When Al(hfac)(ads) → Al(ads) + hfac(ads) on Cu(111) (hfac: hexafluoroacetylacetonate) is calculated with harmonic transition-state theory on r2SCAN+rVV10//rev-vdW-DF2 (remark: the same calculation in rev-vdW-DF2 missed its lab check on barriers), the decadic logarithm of the forward rate coefficient in s⁻¹ at 200 °C is -8.7, the decadic logarithm of the forward rate coefficient in s⁻¹ at 300 °C is -4.8, the decadic logarithm of the forward rate coefficient in s⁻¹ at 400 °C is -2.1 and the log10 of the site-normalized backward rate constant in s⁻¹ at unit coverages, 300 °C is 11.7.
When the reaction MoO(PhEt)* → Mo(PhEt)* + O* on Mo(321) precovered with 13.2 O per nm² (1.67 nm² cell, PhEt: ethylbenzene) is calculated with harmonic transition-state theory on r2SCAN+rVV10//rev-vdW-DF2 (remark: the same calculation in rev-vdW-DF2 missed its lab check on clean surfaces' barriers; the layer has a lower arrangement that the search missed; the barrier may be too high, as the path starts above the reactants' lowest state; may be too fast, as any rise to the separated fragments isn't counted), the decadic logarithm of the forward rate coefficient in s⁻¹ at 200 °C is -8.1, the decadic logarithm of the forward rate coefficient in s⁻¹ at 300 °C is -4.4 and the decadic logarithm of the forward rate coefficient in s⁻¹ at 400 °C is -1.8.
We ran harmonic transition-state theory on optB88-vdW//rev-vdW-DF2 on the reaction CH3OH* → CH3O* + H* on Rh(111) precovered with 3.0 PF3 per nm² (1.01 nm² cell) (remark: the same calculation in rev-vdW-DF2 missed its lab check on clean surfaces' barriers) and found that its decadic logarithm of the forward rate coefficient in s⁻¹ at 200 °C is 5.3, its decadic logarithm of the forward rate coefficient in s⁻¹ at 300 °C is 6.6, its decadic logarithm of the forward rate coefficient in s⁻¹ at 400 °C is 7.6 and its log10 of the site-normalized backward rate constant in s⁻¹ at unit coverages, 300 °C is 5.8.
When the reaction CHOH* → CH* + OH* on Ir(111) precovered with 5.8 CH3C per nm² (1.03 nm² cell) is calculated with harmonic transition-state theory on r2SCAN+rVV10//rev-vdW-DF2 (remark: the same calculation in rev-vdW-DF2 missed its lab check on clean surfaces' barriers), the decadic logarithm of the forward rate coefficient in s⁻¹ at 200 °C is 7.5, the decadic logarithm of the forward rate coefficient in s⁻¹ at 300 °C is 8.5, the decadic logarithm of the forward rate coefficient in s⁻¹ at 400 °C is 9.2 and the log10 of the site-normalized backward rate constant in s⁻¹ at unit coverages, 300 °C is 4.8.
We ran harmonic transition-state theory on rev-vdW-DF2 on the reaction Ru(Cp)* + O* → Ru* + cyclo[CH(O)CHCHCHCH]* on Ru(10-15) (remark: this method missed its lab check on barriers; an adsorbate's ring lies on the surface, and has nearly left its metal; the saddle is only one stage's, and another may be higher; the barrier may be far too high, as the path may not begin at the reactant's lowest pose; DFT didn't follow the whole path) and found that its log10 of the site-normalized forward rate constant in s⁻¹ at unit coverages, 200 °C is -12.3, its log10 of the site-normalized forward rate constant in s⁻¹ at unit coverages, 300 °C is -7.9 and its log10 of the site-normalized forward rate constant in s⁻¹ at unit coverages, 400 °C is -4.8.
We ran harmonic transition-state theory on optB88-vdW//rev-vdW-DF2 on cleavage of CH2C(C)CH2* into CH2C(C)CH* + H* on a D0₂₃ ZrAl3(110) slab terminated by Al (remark: the same calculation in rev-vdW-DF2 missed its lab check on barriers) and found that its decadic logarithm of the forward rate coefficient in s⁻¹ at 200 °C is -0.2, its decadic logarithm of the forward rate coefficient in s⁻¹ at 300 °C is 2.1, its decadic logarithm of the forward rate coefficient in s⁻¹ at 400 °C is 3.8 and its log10 of the site-normalized backward rate constant in s⁻¹ at unit coverages, 300 °C is 1.9.
We ran harmonic transition-state theory on rev-vdW-DF2 on the elementary step Co(cyclo[CCHCHCHCH])(ads) → Co(ads) + cyclo[CCHCHCHCH](ads) on the Co(0001) surface (remark: this method missed its lab check on barriers; an adsorbate's ring lies on the surface, and has nearly left its metal; the saddle has no imaginary mode on a rigid slab) and found that its decadic logarithm of the forward rate coefficient in s⁻¹ at 200 °C is 4.8, its decadic logarithm of the forward rate coefficient in s⁻¹ at 300 °C is 6.1 and its decadic logarithm of the forward rate coefficient in s⁻¹ at 400 °C is 7.1.
When the reaction Sc(CH3NC(CH3)NCH2)Cp2* → ScCp2* + CH3NC(CH3)NCH2* on Sc/Si-terminated ScSi(010) (axes c < a < b) is calculated with harmonic transition-state theory on optB88-vdW//rev-vdW-DF2 (remark: the same calculation in rev-vdW-DF2 missed its lab check on barriers; an adsorbate's ring lies on the surface, and has nearly left its metal; only an estimate, as no saddle converged), the decadic logarithm of the forward rate coefficient in s⁻¹ at 200 °C is 1.8, the decadic logarithm of the forward rate coefficient in s⁻¹ at 300 °C is 3.7 and the decadic logarithm of the forward rate coefficient in s⁻¹ at 400 °C is 5.1.
When Al(CH3CH(CH2)CH3)(CH2CHCH2)* → Al(CH3CH(CH2)CH3)* + CH2CHCH2* on the Al-terminated NiAl(100) surface is calculated with harmonic transition-state theory on r2SCAN+rVV10//rev-vdW-DF2 (remark: the same calculation in rev-vdW-DF2 missed its lab check on barriers), the decadic logarithm of the forward rate coefficient in s⁻¹ at 200 °C is 6.5, the decadic logarithm of the forward rate coefficient in s⁻¹ at 300 °C is 7.7, the decadic logarithm of the forward rate coefficient in s⁻¹ at 400 °C is 8.5 and the log10 of the site-normalized backward rate constant in s⁻¹ at unit coverages, 300 °C is 1.2.
We ran harmonic transition-state theory on r2SCAN+rVV10//rev-vdW-DF2 on the reaction WH2Cp2* → WH2(cyclo[CCHCHCHCH])(Cp)* + H* on W(110) (remark: the same calculation in rev-vdW-DF2 missed its lab check on barriers; an adsorbate's ring lies on the surface, and has nearly left its metal; it probably has a faster way to split) and found that its decadic logarithm of the forward rate coefficient in s⁻¹ at 200 °C is 6.0, its decadic logarithm of the forward rate coefficient in s⁻¹ at 300 °C is 7.3, its decadic logarithm of the forward rate coefficient in s⁻¹ at 400 °C is 8.3 and its log10 of the site-normalized backward rate constant in s⁻¹ at unit coverages, 300 °C is -1.4.
We ran harmonic transition-state theory on optB88-vdW//rev-vdW-DF2 on the reaction Al(C2H5)3Cl* → Al(C2H5)2Cl* + C2H5* on Al-terminated Ni2Al3(10-11) (remark: the same calculation in rev-vdW-DF2 missed its lab check on barriers) and found that its decadic logarithm of the forward rate coefficient in s⁻¹ at 200 °C is 9.2, its decadic logarithm of the forward rate coefficient in s⁻¹ at 300 °C is 9.8, its decadic logarithm of the forward rate coefficient in s⁻¹ at 400 °C is 10.3 and its log10 of the site-normalized backward rate constant in s⁻¹ at unit coverages, 300 °C is 2.4.
When COOH* dissociation into CO* + OH* on the silicon-terminated (210) surface of HfSi (b < c < a setting) is calculated with harmonic transition-state theory on r2SCAN+rVV10//rev-vdW-DF2 (remark: the same calculation in rev-vdW-DF2 missed its lab check on barriers), the decadic logarithm of the forward rate coefficient in s⁻¹ at 200 °C is 10.3, the decadic logarithm of the forward rate coefficient in s⁻¹ at 300 °C is 10.9, the decadic logarithm of the forward rate coefficient in s⁻¹ at 400 °C is 11.2 and the log10 of the site-normalized backward rate constant in s⁻¹ at unit coverages, 300 °C is -0.1.
We ran harmonic transition-state theory on optB88-vdW//rev-vdW-DF2 on SiClCH2CHCH2(ads) → SiCH2CHCH2(ads) + Cl(ads) on NiSi(010) (Ni/Si termination, b < a < c) (remark: the same calculation in rev-vdW-DF2 missed its lab check on barriers) and found that its decadic logarithm of the forward rate coefficient in s⁻¹ at 200 °C is 8.8, its decadic logarithm of the forward rate coefficient in s⁻¹ at 300 °C is 9.5, its decadic logarithm of the forward rate coefficient in s⁻¹ at 400 °C is 9.9 and its log10 of the site-normalized backward rate constant in s⁻¹ at unit coverages, 300 °C is 10.2.
When the reaction RhCl(CO)2* → RhCl(CO)* + CO* on Si-terminated MnP-type RhSi(011) (axes b < a < c) precovered with 7.6 I per nm² (1.58 nm² cell) is calculated with harmonic transition-state theory on rev-vdW-DF2 (remark: this method missed its lab check on clean surfaces' barriers; the layer rearranges into a higher form than its reference, and a lower one may exist; may be too fast, as any rise to the separated fragments isn't counted), the decadic logarithm of the forward rate coefficient in s⁻¹ at 200 °C is -0.5, the decadic logarithm of the forward rate coefficient in s⁻¹ at 300 °C is 1.4, the decadic logarithm of the forward rate coefficient in s⁻¹ at 400 °C is 2.8 and the decadic logarithm of the reactive sticking coefficient at 300 °C in the absence of blocking by the layer is -5.0.
When Al(CH3)2Cl2* dissociating to Al(CH3)Cl2* + CH3* on Al/Cu-terminated η2 CuAl(001) in the b < c < a axis convention is calculated with harmonic transition-state theory on r2SCAN+rVV10//rev-vdW-DF2 (remark: the same calculation in rev-vdW-DF2 missed its lab check on barriers), the decadic logarithm of the forward rate coefficient in s⁻¹ at 200 °C is 7.7, the decadic logarithm of the forward rate coefficient in s⁻¹ at 300 °C is 8.3, the decadic logarithm of the forward rate coefficient in s⁻¹ at 400 °C is 8.7 and the log10 of the site-normalized backward rate constant in s⁻¹ at unit coverages, 300 °C is 3.5.
When the reaction MoBr3* → MoBr2* + Br* on Si-terminated hexagonal MoSi2(10-11) is calculated with harmonic transition-state theory on rev-vdW-DF2 (remark: this method missed its lab check on barriers; the surface itself rearranges), the decadic logarithm of the forward rate coefficient in s⁻¹ at 200 °C is 8.5, the decadic logarithm of the forward rate coefficient in s⁻¹ at 300 °C is 9.2, the decadic logarithm of the forward rate coefficient in s⁻¹ at 400 °C is 9.8 and the log10 of the site-normalized backward rate constant in s⁻¹ at unit coverages, 300 °C is 5.1.
We ran harmonic transition-state theory on rev-vdW-DF2 on the reaction Al(CH3CH(CH2)CH3)3* → Al(CH3CH(CH2)CH3)2* + CH3CH(CH2)CH3* on Al-terminated RuAl(100) precovered with 1.9 Me-amd per nm² (1.61 nm² cell, Me-amd: N,N'-dimethylacetamidinate) (remark: this method missed its lab check on clean surfaces' barriers; the barrier may be far too high, as the path may not begin at the reactant's lowest pose; the saddle has no imaginary mode on a rigid slab; may be too fast, as any rise to the separated fragments isn't counted) and found that its decadic logarithm of the forward rate coefficient in s⁻¹ at 200 °C is 7.3, its decadic logarithm of the forward rate coefficient in s⁻¹ at 300 °C is 8.4 and its decadic logarithm of the forward rate coefficient in s⁻¹ at 400 °C is 9.2.
When the reaction Co(EtCp)2* → Co(EtCp)* + (EtCp)* on Si-terminated CoSi2(111) precovered with 16.1 Si per nm² (1.49 nm² cell) is calculated with harmonic transition-state theory on RPBE//rev-vdW-DF2 (remark: DFT didn't follow the whole path; may be too fast, as any rise to the separated fragments isn't counted), the decadic logarithm of the forward rate coefficient in s⁻¹ at 200 °C is -5.1, the decadic logarithm of the forward rate coefficient in s⁻¹ at 300 °C is -1.7, the decadic logarithm of the forward rate coefficient in s⁻¹ at 400 °C is 0.7 and the reactive sticking coefficient at 300 °C (log10) is -18.8.
When CHOH(ads) → CH(ads) + OH(ads) on C54-TiSi2(131), Si/Ti-terminated, Miller indices referred to axes a < b < c is calculated with harmonic transition-state theory on rev-vdW-DF2 (remark: this method missed its lab check on barriers), the decadic logarithm of the forward rate coefficient in s⁻¹ at 200 °C is 11.3, the decadic logarithm of the forward rate coefficient in s⁻¹ at 300 °C is 11.6, the decadic logarithm of the forward rate coefficient in s⁻¹ at 400 °C is 11.9 and the log10 of the site-normalized backward rate constant in s⁻¹ at unit coverages, 300 °C is -4.8.
When the reaction Ta(CH3O)(NH2)* → Ta(CH3OH)(NH)* on N-terminated ε-TaN(10-11) is calculated with harmonic transition-state theory on RPBE//rev-vdW-DF2, the decadic logarithm of the forward rate coefficient in s⁻¹ at 200 °C is -6.6, the decadic logarithm of the forward rate coefficient in s⁻¹ at 300 °C is -3.3, the decadic logarithm of the forward rate coefficient in s⁻¹ at 400 °C is -1.0 and the 300 °C reverse rate constant, log10(k/s⁻¹) is 8.9.
We ran harmonic transition-state theory on r2SCAN+rVV10//rev-vdW-DF2 on the reaction Hf(cyclo[CCHCHCHCH])Cp(NH)Cl* → HfCp(NH)Cl* + cyclo[CCHCHCHCH]* on Hf/N-terminated HfN(100) (remark: the same calculation in rev-vdW-DF2 missed its lab check on barriers; DFT didn't follow the whole path) and found that its decadic logarithm of the forward rate coefficient in s⁻¹ at 200 °C is 3.2, its decadic logarithm of the forward rate coefficient in s⁻¹ at 300 °C is 4.8, its decadic logarithm of the forward rate coefficient in s⁻¹ at 400 °C is 5.8 and its log10 of the site-normalized backward rate constant in s⁻¹ at unit coverages, 300 °C is 6.3.
We ran harmonic transition-state theory on r2SCAN+rVV10//rev-vdW-DF2 on the surface reaction RhCl2(ads) → RhCl(ads) + Cl(ads) on Al/Rh-terminated RhAl(110) initially covered with 4.9 I adatoms per nm² (1.01 nm² cell) (remark: the same calculation in rev-vdW-DF2 missed its lab check on clean surfaces' barriers; the saddle has no imaginary mode on a rigid slab) and found that its decadic logarithm of the forward rate coefficient in s⁻¹ at 200 °C is 10.0, its decadic logarithm of the forward rate coefficient in s⁻¹ at 300 °C is 10.5, its decadic logarithm of the forward rate coefficient in s⁻¹ at 400 °C is 10.9 and its log10 of the site-normalized backward rate constant in s⁻¹ at unit coverages, 300 °C is 5.8.
We ran harmonic transition-state theory on rev-vdW-DF2 on the reaction PtCl2(CO)2* → PtCl(CO)2* + Cl* on Si-terminated PtSi(011) (axes b < a < c) precovered with 5.7 Cl per nm² (1.58 nm² cell) (remark: this method missed its lab check on clean surfaces' barriers; the saddle has no imaginary mode on a rigid slab; the surface itself rearranges; the saddle is mainly another motion than the bond's breaking; may be too fast, as any rise to the separated fragments isn't counted) and found that its decadic logarithm of the forward rate coefficient in s⁻¹ at 200 °C is -4.9, its decadic logarithm of the forward rate coefficient in s⁻¹ at 300 °C is -2.1, its decadic logarithm of the forward rate coefficient in s⁻¹ at 400 °C is -0.2 and its decadic logarithm of the reactive sticking coefficient at 300 °C in the absence of blocking by the layer is -15.7.
We ran harmonic transition-state theory on optB88-vdW//rev-vdW-DF2 on TaBr5(ads) → TaBr4(ads) + Br(ads) on Al-terminated Al3Ta(110), CH3CH(CH2)CH3-precovered at 3.6 nm⁻² (1.4 nm² cell) (remark: the same calculation in rev-vdW-DF2 missed its lab check on clean surfaces' barriers; the layer rearranges into a higher form than its reference, and a lower one may exist; may be too fast, as any rise to the separated fragments isn't counted) and found that its decadic logarithm of the forward rate coefficient in s⁻¹ at 200 °C is 7.8, its decadic logarithm of the forward rate coefficient in s⁻¹ at 300 °C is 8.7 and its decadic logarithm of the forward rate coefficient in s⁻¹ at 400 °C is 9.3.